Calculated properties

Task: estimate the r²SCAN result for Cu2(PO4)F (No. 15) (at 300 kelvin).
Answer: percent of heat-carrying phonon scattering due to four-phonon processes 22

Task: estimate the r²SCAN+rVV10 result for CuZn(OH)3Cl (No. 11) (at 300 kelvin).
Answer: percent of heat-carrying phonon scattering due to four-phonon processes 11 and off-diagonal contribution to lattice thermal conductivity in percent 7

Task: estimate the r²SCAN+rVV10 result for C4H4Li2O6 (lithium tartrate) (No. 20) (at 300 kelvin).
Answer: percent of heat-carrying phonon scattering due to four-phonon processes 11 and off-diagonal contribution to lattice thermal conductivity in percent 8

Q: What does r²SCAN give for Na4OsH6 (R-3c) (at 300 K)?
A: The percent of heat-carrying phonon scattering due to four-phonon processes is 17.

Task: estimate the r²SCAN result for GaNb3(PO4)6 (No. 146) (at 300 kelvin).
Answer: percent of heat-carrying phonon scattering due to four-phonon processes 16 and off-diagonal contribution to lattice thermal conductivity in percent 38

Task: estimate the r²SCAN result for BaPt(PO4)2 (No. 12) (at 300 kelvin).
Answer: percent of heat-carrying phonon scattering due to four-phonon processes 13 and off-diagonal contribution to lattice thermal conductivity in percent 7

Q: What does r²SCAN give for NaZr2(PO4)3 (R-3c) (at 300 K)?
A: The percent of heat-carrying phonon scattering due to four-phonon processes is 19 and the off-diagonal contribution to lattice thermal conductivity in percent is 28.

Q: What does r²SCAN give for calcium metaborate-I (at 300 kelvin)?
A: The percent of heat-carrying phonon scattering due to four-phonon processes is 10 and the off-diagonal contribution to lattice thermal conductivity in percent is 9.